LaOsGe₃(1 0 0) in I4mm, 13.2 Å film by PBEsol -> electronic DOS in a window of about ±0.2 eV centered on the Fermi energy 0.444 states/eV per atom
KBiSTe(11-20) in R3m, 4.3 Å film by HSE12 -> calculated bandgap energy 2.89 eV
AgCu2Al4 in R-3m, (0001) surface, 15.3 Å film by LDA (remark: doubtful) -> electronic DOS in a window of about ±0.2 eV centered on the Fermi energy 0.309 states/eV per atom
Na₂Tl₃Br₅, film, in (100) orientation,, about 13 Å thick (on the ordered crystal's own axes), with Ag for the outermost Tl by LDA -> EA 4.25 eV
NbVC(0 1 0) in C2/m, 4.5 Å film by HISS (remark: doubtful: it includes the strain energy of another functional's geometry) -> surface energy per unit area 3.17 J m⁻²
M'-dysprosium orthotantalate(0 1 0), 5.4 Å film by HSE06 (remark: not the ground state) -> net magnetic moment μ 0.83 μ_B/atom
NaAgIn2Te4 in I-4 by DD-PBE0 -> calculated largest energy gap near the Fermi level 1.350 eV, calculated HOMO-LUMO gap 1.350 eV
Zn2SnGeAs4 in I-4, Pb substituting for Sn, 1 in 5 by SevenNet-0 (machine-learned potential) -> energy of substitution 0.77 eV
LaCu₂Si₂ in Fmmm by r2SCAN -> mean atomic volume 17.0 Å^3/atom
Pb₂CdO₂I₂, ultrathin sheet by r2SCAN -> ionization energy 5.92 eV
BaIrGa2 in R-3m, (11-20) surface, 6.4 Å film by PBEsol -> work function φ 3.30 eV
CuSbTe in Pnma, Cu-site Mn, 1 in 8 by PBEsol (remark: doubtful: the moment doesn't fit the electron count, so bands are partly filled on this k-mesh) -> total magnetization of the cell 4.213 Bohr magnetons, max. atomic spin moment ms 3.752 Bohr magnetons